DFT results

rutile TiO2 with 4 Mg for Ti and 8 Sb for Ti in 12 formula units (lowest arrangement found, stress-free, space group P42/mnm, the ideal rutile cell's axes a ≤ b) was studied in DFT-LDA (remark: the same calculation in PBEsol on the r2SCAN+rVV10 structure missed its lab check), where its optical dielectric constant along the a axis equals 4.06, its ε∞ along b equals 4.06 and its cc component of the high-frequency dielectric tensor ε∞ equals 4.38.